Simulation summary

Task: estimate the r²SCAN+SOC result for Rh2RuTa (Cmcm, no. 63) (remark: doubtful: it includes the strain energy of another functional's geometry).
Answer: formation enthalpy -0.49 eV atom⁻¹

Q: What does r2SCAN meta-GGA give for the (11-20) surface of CdZn3Se3Te (P3m1) (8.2 Å film)?
A: The surface energy per unit area is 0.20 J/m².

Task: estimate the DFT (PBEsol) result for La4In2O (I4/mmm).
Answer: electronic DOS in a window of about ±0.4 eV centered on the Fermi energy 0.965 states/eV per atom, Voigt–Reuss–Hill shear modulus 17.60 GPa, Hill-averaged Young's modulus 47.85 GPa, elastic constant C11 108.9 GPa, elastic constant C12 38.45 GPa and elastic constant C13 40.67 GPa

Task: estimate the r2SCAN meta-GGA result for Mn4CrSe8 (R-3m).
Answer: electronic DOS in a window of about ±0.4 eV centered on the Fermi energy 0.316 states/eV per atom, DOS spin polarization near EF 68.15 % and largest atomic spin magnetic moment 4.177 μB